Computed values

| crystal | symmetry | case | functional | remark | result |
|---|---|---|---|---|---|
| orthorhombic K<sub>2</sub>GeOS<sub>2</sub> | Cmc2<sub>1</sub>, no. 36 | - | hybrid DFT (HSE06) | - | calculated smallest direct band-gap energy E<sub>g</sub>,dir 3.68 eV |
| monoclinic Ti<sub>5</sub>TaC<sub>3</sub> | C2/m, no. 12 | - | the RPA on formation and cohesion (on r2SCAN's orbitals) | - | RPA cohesive energy 6.49 eV per atom |
| rhombohedral Sr<sub>3</sub>Ir | R-3, no. 148 | - | r2SCAN+rVV10 | - | barrier height for layer gliding 2.62 meV Å⁻²; sliding energy barrier (higher value if there are two interlayer gaps) 2.62 meV Å⁻² |
| rhombohedral KErTe<sub>2</sub> | R-3m, no. 166 | start: r²SCAN | G0W0 from r2SCAN | 4f levels left out | smallest direct energy gap from single-shot GW with r²SCAN orbitals and eigenvalues 3.77 eV; minimum direct gap minus fundamental gap from G0W0 on top of r2SCAN 1.10 eV |